Calculated properties

Task: estimate the DFT (r2SCAN) result for half-Heusler PtSbSc.
Answer: powder SHG coefficient 370 pm/V, largest second-harmonic generation d coefficient for all-parallel polarisations 506 pm/V, optical index n 3.998 and Miller δ 0.110 pm/V